First-principles data

Crystal & Space group & System & Method & Remark & Result \\
\hline
diamond cubic Si & Fd-3m & S on Si's site next to interstitial Cl, charge +1, Cs symmetry, local vibrational mode: the only one, mainly a stretch of Si-Cl & r2SCAN & - & isotope shift of the harmonic wavenumber (³⁷Cl in place of ³⁵Cl at the defect's Cl) -8.4 cm-1; isotope shift of the harmonic wavenumber (³⁴S in place of ³²S at the defect's S) -0.4 cm-1; isotope shift of the harmonic wavenumber (³⁰Si in place of ²⁸Si at a Si 2.04 Å from the defect's Cl) -8.0 cm-1 \\
electron ionization of gaseous Mo(CO)(PH3) with neutral loss of Mo(PH3) to leave CO⁺ and 2 free electrons & - & - & B2GP-PLYP-D3(BJ)//ωB97X-D3(BJ) & not checked against measurements; a ground state's spin is unsure; a species has a lower, rearranged form; the neutral has a lower form & thermochemical threshold energy at 0 K 15.73 eV \\
an O vacancy in amorphous In-Ga-Zn oxide (In:Ga:Zn = 2:1:2) & - & 161-atom sample no. 3, Fermi level at the conduction band minimum, against ½O2 & DD-PBE0 & a learned potential made the glass; not checked against measurements & lowest formation energy plus long-range migration barrier (charge +2) 4.01 eV \\
surface reaction cyclo[CH(CH$_{3}$)CH$_{2}$CH$_{2}$CH$_{2}$CH$_{2}$CH$_{2}$](ads) → cyclo[C(CH$_{3}$)CH$_{2}$CH$_{2}$CH$_{2}$CH$_{2}$CH$_{2}$](ads) + H(ads) on Mo(110) & - & - & RPBE//rev-vdW-DF2 & not checked against measurements & reaction energy (each species adsorbed separately) 0.36 eV \\